[PET-OMAD-S (machine-learned potential)] V₅Mo (No. 164), (0001)-plane biaxial strain: +2.4%: cell volume per atom = 13.4 A^3/atom